First-principles data

[r²SCAN+rVV10 with HSE06 band edges] Fm-3m TiN(100) on P213 FeSi(100) (remark: this method failed a lab check: a barrier's change between two metals on one substrate): electron barrier = 0.801 eV, hole barrier = 0.655 eV
[r²SCAN+rVV10] F-43m LiAlSi(110) on F-43m GaAs(100), fit 2: shortest distance across = 2.46 Å
[r²SCAN+rVV10] I4/m Ba2CaWO6(112) on F-43m InP(110): work of separation = 0.878 J/m², shortest distance across = 2.12 Å, interface dipole = -1.18 eV
[r²SCAN+rVV10] cementite-type Cr3C(010) with a cubic SrMg(111) overlayer: work of separation = 2.59 J/m², shortest distance across = 2.55 Å, contact potential = -1.72 eV
[r²SCAN+rVV10 with HSE06 band edges] film of 3C-Ag(100) on NaCl-type NdN(100) (remark: this method failed a lab check: a barrier's change between two metals on one substrate; 4f levels left out): electron barrier = -0.313 eV, hole barrier = 0.808 eV
[r²SCAN+rVV10] R-3m CuGaO2(11-20) on P63/mmc MoSe2(0001): work of separation = 0.487 J/m², shortest distance across = 2.90 Å, interface dipole = 0.177 eV
[r²SCAN+rVV10] cubic La(110) with a CuAu-I-type MnPt(110) overlayer: work of separation = 2.71 J/m², shortest distance across = 2.82 Å, contact potential = 1.61 eV
[r²SCAN+rVV10 with HSE06 band edges] cubic InSb(110) covered by scheelite ZrGeO4(112): valence offset (film less substrate) = -3.62 eV, conduction offset (film less substrate) = 1.99 eV
[r²SCAN+rVV10] cubic Ge(100) with a cubic NaCl(100) overlayer: work of separation = 0.374 J/m², shortest distance across = 2.91 Å, interface dipole = -1.59 eV
[r²SCAN+rVV10] P31c Si3N4(10-10) on Pnma Sb2S3(100): work of separation = 1.10 J/m², shortest distance across = 2.04 Å, interface dipole = 0.396 eV
[r²SCAN+rVV10] monoclinic SrNb2O6(011) with an orthorhombic BiTi8O7(010) overlayer (remark: this method failed a lab check: work of separation): work of separation = 0.881 J/m²
[r²SCAN with HSE06 band edges] Ge(111) contacted by MoSi2: electron barrier = 0.723 eV, hole barrier = -0.0702 eV
[HSE06 + spin-orbit coupling] In0.8125Al0.125Ga0.0625As0.0625P0.9375/In0.875Ga0.125As0.5P0.5, (001) orientation, at the in-plane lattice constant of InP: electron barrier from the first layer into the second = -0.365 eV, hole barrier from the first layer into the second = -0.263 eV, computed first layer's gap = 1.50 eV, computed second layer's gap = 0.872 eV
[r²SCAN+rVV10] hexagonal Ti2GaC(0001) with a cubic LaPb3(100) overlayer: work of separation = 2.91 J/m², shortest distance across = 2.76 Å, contact potential = -0.702 eV
[r²SCAN+rVV10] CuAu-I-type MnPt(101) with a hexagonal HfB2(0001) overlayer: work of separation = 4.41 J/m², shortest distance across = 2.61 Å, contact potential = -0.222 eV
[r²SCAN+rVV10 with HSE06 band edges] Fm-3m Rb2O(111) on I-42d MgGeP2(110): valence offset (film less substrate) = 0.790 eV, conduction offset (film less substrate) = 1.45 eV
[r²SCAN] K2Cd3F8 (R-3m): formation energy = -2.61 eV per atom
[r²SCAN] Mn3FeSi4 (R3): bulk modulus = 190 GPa
[r²SCAN+rVV10] R-3c CaCO3(10-14) on Pna21 MgSiN2(010): work of separation = 0.959 J/m², shortest distance across = 1.98 Å, interface dipole = 0.236 eV
[r²SCAN with HSE06 band edges] InAs(110) contacted by Ti (remark: this method failed a lab check: a barrier's change between two contacts on one III–V crystal; this method failed a lab check: a barrier's change between two nitrides or other such compounds on Si or Ge): electron barrier = -0.386 eV, hole barrier = 0.635 eV
[r²SCAN] cubic tantalum nitride: formation energy = -0.96 eV per atom [lab value: TaN (B35 type, P6/mmm): formation enthalpy -59 kcal/mol, or -1.28 eV/atom (298 K)]
[r²SCAN+rVV10] t-ZrO2(101) with a hexagonal NbSi2(10-10) overlayer: shortest distance across = 1.99 Å, interface dipole = -0.444 eV
[r²SCAN+rVV10 with HSE06 band edges] film of rhombohedral Bi4Se3(0001) on monoclinic XeF3(10-1) (remark: this method failed a lab check: a barrier's change between two metals on one substrate): electron barrier = 0.296 eV, hole barrier = 3.93 eV
[r²SCAN] RuO2 on GaAs(110): interface energy = -2.04 J/m²
[r²SCAN+rVV10 with HSE06 band edges] tetragonal BPO4(100) covered by cubic BP(110): valence offset (film less substrate) = 4.55 eV, conduction offset (film less substrate) = -3.13 eV
[r²SCAN+rVV10 with HSE06 band edges] cubic CaO(100) covered by monoclinic La2SiO5(100): valence offset (film less substrate) = -0.759 eV, conduction offset (film less substrate) = 0.171 eV
[r²SCAN+rVV10] tetragonal Pt2Si(112) with a face-centered cubic Pt(100) overlayer: work of separation = 3.91 J/m², shortest distance across = 2.35 Å, contact potential = 0.545 eV
[HSE06 + spin-orbit coupling] In0.3125Al0.125Ga0.5625As/In0.75Al0.25As on In0.25Al0.75As(001): electron barrier from the first layer into the second = -0.0622 eV, hole barrier from the first layer into the second = -0.0623 eV, computed first layer's gap = 1.02 eV, computed second layer's gap = 0.899 eV
[r²SCAN+rVV10] 1L GaTe/HfN(100) interface: unrelaxed work of separation = 1.09 J/m², spacing = 3.01 Å, work function of the contact = 2.29 eV, change of vacuum level on adding the sheet = 1.69 eV
[r²SCAN+rVV10 with HSE06 band edges] rhombohedral KNdTe2(0001) covered by cubic PbTe(111) (remark: 4f levels left out): valence offset (film less substrate) = 0.585 eV, conduction offset (film less substrate) = -0.619 eV
[r²SCAN+rVV10] trigonal SrMg2N2(0001) with a rhombohedral MgPSe3(0001) overlayer: work of separation = 0.465 J/m², shortest distance across = 2.86 Å, interface dipole = 0.375 eV
[r²SCAN+rVV10] R-3m Cs2O(0001) on P3121 Te(10-10): work of separation = 0.360 J/m², shortest distance across = 3.70 Å, interface dipole = -2.42 eV